Simulation summary

| formula | symmetry | functional | electronic contribution to the dielectric constant from r2SCAN |
|---|---|---|---|
| F$_{4}$GaTl | Pnma, #62 | DFT-r2SCAN | 2.94 |